Computed values

* clean Ge(111)-(2×2) with adatoms, reaction SiH2Br2(g) → SiH2Br* + Br* (dissociative adsorption; SiH2Br goes to the Ge rest atom and Br to the Ge adatom) at an adatom and the nearest rest atom (bare Ge and bare Ge), 1.66 nm² cell: r2SCAN+rVV10 new Si-Ge bond length in the product 2.38 Å, new Br-Ge bond length in the product 2.36 Å